## monoclinic Ca1 O6 Ta2 in C2/m
PBEsol results
theoretical smallest direct gap: 4.189 eV

## trigonal C2 Ge2 Hf3 Ti1 in P3m1
PBEsol results
formation energy: -0.88 eV per atom